DFT results

crystal  space group  system  functional  first-shell Se bond distance (max.) [Å]  perpendicular strain ε_⊥ along the (001) normal [%]
Cu2ZnSiSSe3  Cm  +0.8% biaxial strain in the (001) plane  DFT-HSE06  2.513  -0.941